{"compound": "RhCuAl4", "space_group": "I422", "system": "(100) surface, 6.0 Å film", "method": "PET-OMAD-S (machine-learned potential)", "surface energy [J m⁻²]": 1.7}